Compound	Space group	Case	Method	Remark	Result
gaseous SiF3(OH)	-	name: trifluoro(hydroxy)silane	G0W0@ωB97X-D3(BJ)//ωB97X-D3(BJ)	-	binding energy of occupied level 1 counted down from the HOMO, degenerate levels counted once 14.0 eV; binding energy of occupied level 2 counted down from the HOMO, degenerate levels counted once 14.8 eV; binding energy of occupied level 3 counted down from the HOMO, degenerate levels counted once 15.9 eV; binding energy of occupied level 4 counted down from the HOMO, degenerate levels counted once 16.5 eV; binding energy of occupied level 5 counted down from the HOMO, degenerate levels counted once 17.2 eV; binding energy of occupied level 6 counted down from the HOMO, degenerate levels counted once 18.7 eV
corundum (alumina)	-	Si-Ga pair (SiAl–GaAl), charge +1, atom: Si with 6 O at 1.75 to 1.88 Å, part of the defect	DFT (r2SCAN)	-	QTAIM atomic charge of Si in the ground state 3.23 e
free-standing (101) slab of tetragonal (P42/nmc) Hf0.5Zr0.5O2 with 6 cation layers	-	Miller indices for a 3.6 × 3.6 × 5.2 Å cell, alternating Hf and Zr planes, unpassivated, 1 Mg_Hf + 1 V_O per 45 Å² cell, dopants in the subsurface cation layer	r²SCAN+rVV10	not checked against measurements; the doped film is only metastable	average effective coordination number of Mg 6.1; mean magnesium bond length ⟨d⟩ 2.160 angstrom; average net Bader charge per Mg atom 1.72 e; shortest Mg–V_O distance 4.18 angstrom; avg. bond-vector change (far from dopants) 0.01 angstrom
SiO2 on pseudomorphic Si0.75Ge0.25(110) with the in-plane lattice constant of Si	-	Si dangling bond (backed by three Si, a centre of the Pb family) with added Cl near the interface, at a depth of 1.0 Å in the Si0.75Ge0.25 from interface 1	hybrid DFT (HSE06)	one site in one model	M_tot (spin) for charge state 0 0.00 Bohr magnetons; distance from the Cl atom to its nearest bonded neighbor, Si, in the 0 charge state 2.066 angstrom; IAO partial charge on Cl (charge state 0) -0.27 e
a-In-Ga-O (cation ratio In:Ga = 1:1)	-	O atom (neighbours Ga at 1.86 Å (which has 3 O), In at 2.13 Å (6 O), In at 2.17 Å (6 O); 2.97 Å from the defect) at an O vacancy holding one H (charge 0; as H on metal; the missing O was bonded to 2 In and 1 Ga; nearest metals Ga at 2.0 Å, In at 2.0 Å, In at 2.1 Å, In at 3.7 Å and Ga at 3.7 Å)	DFT (r2SCAN)	a learned potential made the glass; it may ionize in a larger cell; this form is never the stable one in HSE06	s-projected atomic spin population (PAW sphere) 0.008 electrons; n_p↑ − n_p↓ within the atomic PAW sphere 0.033 electrons
single adatom of In at a step of type A (square microfacet) on Ni(111)	-	-	transition-state theory on r²SCAN+rVV10 with RPBE's prefactor	this method missed its lab check on barriers	rate constant k(25 °C) per path for hops along the step's lower edge 8.2e+08 s⁻¹; rate constant k(100 °C) per path for hops along the step's lower edge 3.8e+09 s⁻¹; rate constant k(250 °C) per path for hops along the step's lower edge 2.2e+10 s⁻¹; rate constant k(400 °C) per path for hops along the step's lower edge 5.9e+10 s⁻¹
palladium	#225	F at a vacancy trap site, vacancy creation plus F insertion from a F2 gas reservoir, F–Pd coordination number 12	RPBE on rescaled r²SCAN geometries	not checked against measurements; run without spin, though r2SCAN would give the crystal moments	energy of solution ΔE_sol (ZPE not included) 0.17 eV; solution energy E_sol with r²SCAN ZPE 0.16 eV
ZrO2 in the tetragonal P42/nmc phase with 6.25% barium and 6.25% molybdenum substitution on the cation sublattice	-	fully relaxed, single Zr28Ba2Mo2O64 SQS	r²SCAN+rVV10	this method missed its lab check; the monoclinic phase is strongly distorted	relative energy (monoclinic phase = 0) -25.3 meV per formula unit
monolayer Al2S2Se in the α-In2Se3 structure with atomic sequence S–Al–S–Al–Se from bottom to top	-	reference: polar form with bottom tetrahedral metal, AbCaB configuration with both cations octahedral and the middle anion centred, at the polar form's lattice constant	r²SCAN+rVV10	not checked against measurements	relative energy with respect to the polar structure 379.06 meV per 5-atom cell
gaseous SbHMe	-	name: hydrido(methyl)antimony	binary-encounter-Bethe (BEB) theory on G0W0 levels//ωB97X-D3(BJ)	not checked against measurements	total electron-impact ionization cross section Q_ion(70 eV) 8.80 Å²; total electron-impact ionization cross section Q_ion(100 eV) 8.09 Å²; total electron-impact ionization cross section Q_ion(200 eV) 5.93 Å²; total electron-impact ionization cross section Q_ion(500 eV) 3.28 Å²; total electron-impact ionization cross section Q_ion(1000 eV) 1.94 Å²
otherwise H-covered Si0.25Ge0.75(001)-2×1	-	band of the scissor of BH2 bonded to two Si (one mode per cell) at the reacting site after the step B2H6(g) → BH3* + BH3(g) (at the two atoms of one dimer (bare Si and bare Si)), 2.5 nm² cell	rev-vdW-DF2	the product may have lower forms	band position (harmonic approximation) 1025 1/cm
perovskite CaTiO3 with 1 In for Ti and 1 interstitial H in 8 formula units	-	lowest arrangement found, stress-free, space group P1, pseudocubic axes a ≤ b ≤ c, single domain at 0 K and fixed strain	DFT (LDA)	the same calculation in r2SCAN+rVV10 missed its lab check; the cell is polar, so this may be a frozen ferroelectric's response; r2SCAN+rVV10 overestimates undoped CaTiO3's permittivity	lowest principal static k-value 66.0; intermediate principal static dielectric constant 93.8; largest principal zero-frequency dielectric constant 148
single adatom of Sn at a step of type A (square microfacet) on Rh(111)	-	-	transition-state theory on RPBE with PBEsol's prefactor	the same calculation in r2SCAN+rVV10 missed its lab check on barriers; the prefactor is assumed, and may be tenfold off	step-edge exchange rate per path for adatom descent at 25 °C 3.5 s⁻¹; step-edge exchange rate per path for adatom descent at 100 °C 770 s⁻¹; step-edge exchange rate per path for adatom descent at 250 °C 360000 s⁻¹; step-edge exchange rate per path for adatom descent at 400 °C 1.1e+07 s⁻¹
Ge(111), with one H on each top Ge atom	-	etch step (*Ge)2GeCl2 + HCl(g) → (*Ge)GeCl3 + *GeH (HCl breaking the Ge-Ge back bond; once the site has reacted with 1 HCl), 1.25 nm² cell	transition-state theory on HSE06-D3(BJ)//r²SCAN+rVV10 with a ωB97M-V cluster correction	r2SCAN+rVV10 missed its lab check on barriers	log10 reaction rate (s⁻¹ per free site, from gas, 1 Torr, 25 °C) -29.0; log10 reaction rate (s⁻¹ per free site, from gas, 1 Torr, 250 °C) -15.1; log10 reaction rate (s⁻¹ per free site, from gas, 1 Torr, 600 °C) -7.6; base-10 logarithm of the first-order rate constant in s⁻¹ for reaction of the adsorbed reactant at 25 °C -23.4; base-10 logarithm of the first-order rate constant in s⁻¹ for reaction of the adsorbed reactant at 250 °C -8.0
adsorbate-free GaN(11-20)	-	neutral P atom on N's site, in-plane supercell area 1.14 nm²	r²SCAN+rVV10	-	P Bader charge, top atomic layer -0.86 e; second-layer P Bader charge -1.06 e; q_Bader(P), third atomic layer -1.13 e; net Bader charge of the phosphorus atom in the fourth atomic layer -1.11 e; Bader atomic charge of P in the fifth atomic layer from the surface -1.11 e
hydroxylated anatase TiO2(001), with 4.7 terminal OH per nm²	-	band of the Ti-O stretch of OH bonded to Ti (the lower in wavenumber of 2 such; 3 modes per cell), 1.3 nm² cell	rev-vdW-DF2	such values missed their lab check in r2SCAN+rVV10; the real surface's full reconstruction is left out	intensity-weighted harmonic frequency ΣI_iω_i/ΣI_i 630 1/cm